Computed values

crystal & space group & system & theory & remark & result \\
\hline
In3AlSb4 & P3m1 & (11-20) surface, 11.3 Å film & rVV10 & - & electron affinity (EA) 4.0 eV \\
TiZrLa$_2$O$_7$ & Imma, no. 74 & neutral antisite La on the Zr sublattice, 44 atoms per supercell & r2SCAN meta-GGA & - & net magnetic moment of the simulation cell (spin only) 1 μ_B; maximum spin magnetic moment on a single atom 0.205 μ_B \\
InPdLa & P$\bar{6}$2m, no. 189 & - & PET-OMat-S (machine-learned potential) & - & ΔH$_f$ -0.8 eV per atom \\
ScMgSe$_2$ & R3m, no. 160 & S-on-Se substitution (site 1 of 2), 1 out of 14 & r2SCAN+SOC & doubtful: it includes the strain energy of another functional's geometry & substitution energy E$_{sub}$ -0.4 eV \\
(10$\bar{1}$0)-oriented Ni$_4$Zr$_3$Si$_2$ surface & P$\bar{6}$2m, no. 189 & 10.9 Å thick & DFT (PBEsol) & - & work function Φ 3.9 eV \\
(11$\bar{2}$0)-oriented BeCs$_4$P$_2$ surface & R$\bar{3}$m, no. 166 & 12.0 Å thick & r2SCAN meta-GGA & - & ionisation energy 2.1 eV \\
SnCo & - & (10$\bar{1}$0)-cut slab, around 10 Å in thickness & PBEsol+SOC & - & work function Φ 4.3 eV \\
NiBa$_3$S$_4$ & R$\bar{3}$c, no. 167 & - & DFT (PBEsol) & - & ΔH$_f$ -1.6 eV per atom \\
Al$_5$Fe$_2$Ti & I4/mmm, no. 139 & Ge-on-Al substitution (13-fold site), 1 out of 20 & HSE06 hybrid DFT & doubtful: the cells may differ in a second way, such as a distortion that only some of them made, so their differences needn't come from the stated change & substitution energy E$_{sub}$ 0.5 eV \\
Sn$_5$Cu$_4$Au$_2$Pd & P3m1, no. 156 & Mn-on-Cu substitution (site 1 of 4), 1 out of 12 & r2SCAN+rVV10 & doubtful & net magnetic moment of the simulation cell (spin only) 3.392 μ_B \\
(100)-oriented HfAsP surface & P4/nmm, no. 129 & 14.3 Å thick & HISS & - & calculated energy band gap 0.0 eV \\
AlAuTi & P$\bar{6}$m2, no. 187 & - & r2SCAN meta-GGA & - & density of states N(E) averaged over approximately E$_F$ ± 0.2 eV 0.699 states/eV per atom; ⟨v$_F$⟩ 3.414 10⁵ m/s \\
(100)-oriented CuNaF$_3$ surface & Pnma, no. 62 & 11.1 Å thick & DFT (PBEsol) & - & calculated energy band gap 0.0 eV \\
InAg$_2$AuSc$_4$ & R$\bar{3}$m, no. 166 & neutral Au-site vacancy, 32-atom cell, chemical potentials of the pure elements & DFT (PBEsol) & - & defect formation enthalpy ΔH$_f$ 2.7 eV \\
IrN$_2$ & P2$_1$/c, no. 14 & P-on-N substitution (site 1 of 2), 1 out of 32 & PET-OMat-S (machine-learned potential) & doubtful: the cell isn't fully relaxed & substitution energy E$_{sub}$ -0.3 eV \\
BaCa2ZnSe4 & Cmcm & neutral Se vacancy (next to 4 Ca), 32-atom cell & r2SCANh & doubtful: the moment doesn't fit the electron count, so bands are partly filled on this k-mesh & calculated largest spacing between adjacent energy levels near the Fermi level 1.599 eV; calculated gap between the highest occupied and lowest unoccupied levels 0.000 eV; net magnetic moment of the simulation cell (spin only) 0.750 μ_B; maximum spin magnetic moment on a single atom 0.028 μ_B \\
TlI$_3$ & Pnma, no. 62 & - & HSE06 hybrid DFT & - & mean atomic volume 43 Å^3/atom \\
TaScBa$_2$O$_6$ & P4/mmm, no. 123 & neutral Ba-site vacancy, 30-atom cell, chemical potentials of the pure elements & DFT (PBEsol) & doubtful & defect formation enthalpy ΔH$_f$ 8.5 eV \\
Ni$_5$Pt$_6$Si & Cmmm, no. 65 & - & PET-OMat-S (machine-learned potential) & - & bulk elastic modulus 216 GPa \\
Al$_9$NbTi$_2$ & C2/m, no. 12 & Ga-on-Al substitution (site 2 of 5), 1 out of 27 & rev-vdW-DF2 & - & density of states N(E) averaged over approximately E$_F$ ± 0.4 eV 0.357 states/eV per atom \\
Cu$_4$FeS$_4$ & I$\bar{4}$2m, no. 121 & neutral antisite Cu on the S sublattice, 36 atoms per supercell & HSE06 hybrid DFT & - & density of states N(E) averaged over approximately E$_F$ ± 0.4 eV 0.192 states/eV per atom; degree of spin polarisation around E$_F$ 78.94 %; net magnetic moment of the simulation cell (spin only) 17 μ_B; maximum spin magnetic moment on a single atom 3.542 μ_B \\
RhCoCuAl$_{3}$ & No. 5 & - & optB88-vdW & - & density of states N(E) averaged over approximately E$_F$ ± 0.4 eV 0.461 states/eV per atom \\
Al$_2$IrLa & R3m, no. 160 & Ni-on-Ir substitution, 1 out of 16 & HSE06 hybrid DFT & - & substitution energy E$_{sub}$ 1.3 eV \\
(11$\bar{2}$0)-oriented Zn$_2$HgSe$_2$Te surface & P3m1, no. 156 & 4.2 Å thick & r2SCAN+rVV10 & - & ionisation energy 5.7 eV \\
(11$\bar{2}$0)-oriented Au$_2$Nb surface & P6/mmm, no. 191 & 6.9 Å thick & HLE17 & - & density of states N(E) averaged over approximately E$_F$ ± 0.2 eV 0.917 states/eV per atom \\
Sn$_2$Sr$_6$O & P2$_1$/c, no. 14 & neutral antisite Sr on the Sn sublattice, 36 atoms per supercell & HSE06 hybrid DFT & doubtful: the moment doesn't fit the electron count, so bands are partly filled on this k-mesh & calculated gap between the highest occupied and lowest unoccupied levels 0.000 eV; net magnetic moment of the simulation cell (spin only) 3.5 μ_B; maximum spin magnetic moment on a single atom 0.491 μ_B \\
Co2NiAg & P4mm & - & DFT (PBEsol) & - & length of lattice vector a 2.594 Å; lattice constant c 7.114 Å; ρ$_{calc}$ 9.865 g/cm3; average nearest-neighbor distance 2.449 Å; smallest interatomic separation 2.384 Å \\
3R-AlCuO$_2$ & - & Be-on-Al substitution, 1 out of 7 & DD-RSH-CAM & - & net magnetic moment of the simulation cell (spin only) 1 μ_B \\
NbLiTe$_2$ & P6$_3$/mmc, no. 194 & neutral antisite Li on the Nb sublattice, 32-atom cell, chemical potentials of the pure elements & MACE-MPA-0 (machine-learned potential) & - & defect formation enthalpy ΔH$_f$ 0.1 eV \\
Cu$_7$Ag$_2$ & C2/m, no. 12 & neutral N interstitial, 27 atoms per supercell & r2SCAN meta-GGA & - & density of states N(E) averaged over approximately E$_F$ ± 0.4 eV 0.277 states/eV per atom \\
RhCoLa$_2$O$_6$ & R$\bar{3}$, no. 148 & - & HSE06 hybrid DFT & doubtful: it includes the strain energy of another functional's geometry & ΔH$_f$ -2.3 eV per atom \\
Zn$_2$Ag$_6$Au & C2/m, no. 12 & - & HISS & - & calculated energy band gap 0.0 eV \\